Crystal  Symmetry  Case  Functional  Remark  Result
a-SiO₂ with 2.1 OSiMe3 nm⁻² and 2.1 OH nm⁻²  -  one impact of a neutral 25 eV Ar atom, θi = 0°, aimed at a spot 0.1 Å from the highest-lying Si atom, trajectory line 1.55 Å from H lying 1.8 Å above the top and 1.67 Å from H lying 1.9 Å above the top, T = 0 K, depth counted down from the host's highest atom, negative above it  r2SCAN molecular dynamics  one trajectory, not a mean; a learned potential made the glass  distance from the projectile to the nearest atom at 49.1 fs 2.20 Å; distance from the projectile to the nearest atom at 72.6 fs 2.75 Å; distance from the projectile to the nearest atom at 94.1 fs 3.00 Å; distance from the projectile to the nearest atom at 115.6 fs 3.25 Å
Mo  Im-3m  W-O pair (W on Mo's site and interstitial O), 108-site supercell  PBEsol on rescaled r2SCAN geometries  not checked against measurements  binding energy Eb in the most energetically favorable arrangement identified (positive values indicate attraction) 0.005 eV
O vacancy near the interface of SiO₂ on a Si₀.₅Ge₀.₅(001) layer strained to the Si lattice  -  0.9 Å into the Si0.5Ge0.5 from interface 1, total charge 0, reaction: Si-Si + HF → Si-F + H-Si  RPBE  one path at one site in one model; not checked against measurements  ETS − EFS 2.05 eV
amorphous In-Ga oxide (In:Ga = 3:1)  -  In atom (bonded to 6 O; 3.30 Å from the defect) at an O vacancy (charge +2; the missing O was bonded to 3 In and 1 Ga; nearest metals In at 1.9 Å, In at 2.2 Å, Ga at 2.4 Å, In at 2.6 Å and In at 3.3 Å)  r²SCAN  not checked against measurements; a learned potential made the glass; without the cell's charged background, about 0.2 eV higher per unit of positive charge; with the core hole its sign may differ  In 1s BE shift (initial state only) vs. mean In BE of the defect-free film 0.31 eV; initial-state ΔBE(In 1s) vs. the same atom without the defect 0.35 eV